First-principles data

Ba4SrAl5Ge in P-6m2 by r2SCAN meta-GGA → optical dielectric constant (real part, 633 nm) 1.5, imaginary part of the relative permittivity at 633 nm 21